## zinc-blende TlP, temperature: 300
Boltzmann equation in PBEsol results
PBEsol-BTE average phonon linewidth normalized by frequency at 300 K: 0.70 %
fraction of lattice thermal conductivity due to wave-like tunneling at 300 K from the Boltzmann transport equation with PBEsol: 1.00 %

## LuOF (No. 14)
Boltzmann equation in the hybrid HSE06 results
off-diagonal fraction κ_OD/κ_L at 300 K from phonon Boltzmann transport at the HSE06 level: 4.15 %
highest-to-lowest directional ratio of lattice thermal conductivity κ_l at 300 K obtained by solving the BTE with HSE06: 1.67
lowest directional lattice thermal conductivity at 300 K from the Boltzmann transport equation with HSE06: 5.27 W/m·K
mode-averaged relative phonon linewidth ⟨Γ/ω⟩ (HSE06 + BTE, 300 K): 2.08 %
HSE06 lattice thermal conductivity κ_lat at 300 K, averaged over x, y and z: 7.13 W/m·K

## Sc5Al4 (P63/mcm)
DFT-r2SCAN results
mean atomic volume: 20 Å3/atom

## Ca2CdSb2 (No. 62), temperature: 900, bands: hse06, doping: 19
Boltzmann transport in two models of scattering (r2SCAN's bands fitted to HSE06's, with spin-orbit coupling) results
two-signed thermopower at 900 K: 133 μV/K